DFT results

crystal & symmetry & method & Eb^BSE (lowest singlet exciton) [eV] & first bright exciton energy above S1 [meV] & offset above S1 of the lowest singlet exciton that is not optically dark [meV] & total oscillator strength density of the lowest-lying bright exciton [per nm³] & lowest bright exciton oscillator strength for optimally polarised light [per nm³] & energy of the lowest singlet exciton relative to the lowest triplet [meV] \\
\hline
Ba6Y2CoTa3O18 & R-3, #148 & the Bethe-Salpeter equation (on r2SCAN's bands) & 2.490 & 2441 & 2006 & 0.19 & 0.6 & 672.0 \\